clean Sb-terminated Si(001)-(2×1), reaction Te (adatom) + Sb (top layer) → Te (top layer) + Sb (adatom) (incorporation of an adatom), 2.36 nm² supercell; rev-vdW-DF2//r2SCAN+rVV10 (remark: not checked against measurements); incorporation energy (negative if favourable) 0.65 eV
2×1 reconstruction of the clean Si(001) surface, reaction P (adatom) + Si (top layer) → P (top layer) + Si (adatom) (incorporation of an adatom), 2.36 nm² supercell; RPBE//r2SCAN+rVV10 (remark: not checked against measurements); incorporation energy (negative if favourable) -0.34 eV
clean Si(001)-2×1, with its top layer of Ge, reaction Si (adatom) + Ge (top layer) → Si (top layer) + Ge (adatom) (incorporation of an adatom), 2.36 nm² cell; rev-vdW-DF2//r2SCAN+rVV10 (remark: not checked against measurements); incorporation energy (negative if favourable) -0.29 eV
clean (10-10) surface of AlN, reaction Zn (adatom) + Al (top layer) → Zn (top layer) + Al (adatom) (incorporation of an adatom), 1.23 nm² supercell; rev-vdW-DF2//r2SCAN+rVV10 (remark: not checked against measurements); incorporation energy (negative if favourable) 1.56 eV
clean InP(110), reaction As (adatom) + P (top layer) → As (top layer) + P (adatom) (incorporation of an adatom), 1.47 nm² cell; RPBE//r2SCAN+rVV10 (remark: not checked against measurements); incorporation energy (negative if favourable) 0.00 eV
clean GaN(10-10), reaction Be (adatom) + Ga (top layer) → Be (top layer) + Ga (adatom) (incorporation of an adatom), 1.32 nm² cell; rev-vdW-DF2//r2SCAN+rVV10 (remark: not checked against measurements); incorporation energy (negative if favourable) -2.16 eV
clean Si(001)-2×1, reaction Sb (adatom) + Si (top layer) → Sb (top layer) + Si (adatom) (incorporation of an adatom), 2.36 nm² cell; RPBE//r2SCAN+rVV10 (remark: not checked against measurements); incorporation energy (negative if favourable) -0.10 eV
pristine InP(110), reaction Sb (adatom) + P (top layer) → Sb (top layer) + P (adatom) (incorporation of an adatom), cell area 1.47 nm²; HSE06-D3(BJ)//r2SCAN+rVV10 (remark: not checked against measurements; includes a rearrangement of the surface); incorporation energy (negative if favourable) 0.32 eV
clean GaAs(110), reaction Al (adatom) + Ga (top layer) → Al (top layer) + Ga (adatom) (incorporation of an adatom), 1.35 nm² cell; HSE06-D3(BJ)//r2SCAN+rVV10 (remark: not checked against measurements; includes a rearrangement of the surface); incorporation energy (negative if favourable) -0.67 eV
2×1 reconstruction of the clean Ge(001) surface, reaction S (adatom) + Ge (top layer) → S (top layer) + Ge (adatom) (incorporation of an adatom), 2.56 nm² supercell; HSE06-D3(BJ)//r2SCAN+rVV10 (remark: not checked against measurements); incorporation energy (negative if favourable) 0.12 eV
clean Si(001)-2×1 at an in-plane strain of +3.0%, reaction Sn (adatom) + Si (top layer) → Sn (top layer) + Si (adatom) (incorporation of an adatom), 2.51 nm² supercell; r2SCAN+rVV10 (remark: not checked against measurements; includes a rearrangement of the surface); incorporation energy (negative if favourable) 0.00 eV
clean Si(001)-2×1 at an in-plane strain of +3.0%, reaction In (adatom) + Si (top layer) → In (top layer) + Si (adatom) (incorporation of an adatom), 2.51 nm² supercell; RPBE//r2SCAN+rVV10 (remark: not checked against measurements; a bare dimer is flat rather than buckled in some state; its electronic state is in doubt; on this stretched face a flat dimer may be lower); incorporation energy (negative if favourable) 0.66 eV
clean AlN(11-20), reaction Be (adatom) + Al (top layer) → Be (top layer) + Al (adatom) (incorporation of an adatom), 1.07 nm² cell; rev-vdW-DF2//r2SCAN+rVV10 (remark: not checked against measurements); incorporation energy (negative if favourable) -0.61 eV
clean (10-10) surface of AlN, reaction In (adatom) + Al (top layer) → In (top layer) + Al (adatom) (incorporation of an adatom), 1.23 nm² supercell; HSE06-D3(BJ)//r2SCAN+rVV10 (remark: not checked against measurements; includes a rearrangement of the surface); incorporation energy (negative if favourable) 2.27 eV